{"compound": "free-standing (101) slab of polar orthorhombic (Pca21) HfO2 with 8 cation layers", "system": "peroxide-type oxygen adsorption on both sides, 3 O per side per 36 Å² cell, polar c-axis", "method": "r²SCAN+rVV10", "remark": "not checked against measurements; it may have no barrier to the lower form; only metastable", "layer-averaged cation Bader charge (cation layer 1, numbered from the positive face of the polarisation) [e]": 2.59, "layer-averaged cation Bader charge (cation layer 2, numbered from the positive face of the polarisation) [e]": 2.65, "layer-averaged cation Bader charge (cation layer 3, numbered from the positive face of the polarisation) [e]": 2.66, "layer-averaged cation Bader charge (cation layer 4, numbered from the positive face of the polarisation) [e]": 2.66, "layer-averaged cation Bader charge (cation layer 5, numbered from the positive face of the polarisation) [e]": 2.66, "layer-averaged cation Bader charge (cation layer 6, numbered from the positive face of the polarisation) [e]": 2.68}
{"compound": "free-standing (0001) film of 4 cation layers cut from hexagonal (P-3m1) La2O3", "system": "hkl for a 3.9 × 3.9 × 6.1 Å cell, ε_biax = +2%, bare", "method": "r²SCAN+rVV10", "remark": "not checked against measurements", "mean cation Bader charge Q_B in cation layer 1 from the surface, averaged over the upper and lower faces [e]": 2.09, "mean cation Bader charge Q_B in cation layer 2 from the surface, averaged over the upper and lower faces [e]": 2.08}